Calculated properties

TM gives MgSiO$_3$ post-perovskite (space group No. 63) ([010], [100] shear strain component = +2.25%) a theoretical band gap of 5.17 eV. Measurements on unstrained MgSiO3 (enstatite, Pbca) find a band gap of 8.8 eV (300 K, normal-incidence specular reflectance).

DFT-LDA predicts that Y$_2$S$_2$Se (space group No. 71) has a theoretical band gap of 1.60 eV.